Q: What does HSE06 give for an Sb atom on the Si site of a Si dangling bond backed by three N, near the interface of Si3N4 on the polar faces of GaN (5.1 Å into amorphous Si3N4 from interface 2 (N face, (000-1), of GaN)) (remark: one site in one model; this method missed its lab check)?
A: The isotropic 121Sb hyperfine splitting constant of the atom bearing the most spin density, in the -1 charge state is -161.5 MHz.